Compound & Symmetry & Functional & B$_{0}$ [GPa] \\
\hline
MgCr2S4 & Fd-3m & DFT-r2SCAN & 88 \\
Sn$_{2}$SrAs$_{2}$ & R$\bar{3}$m & r2SCAN+rVV10 & 48 \\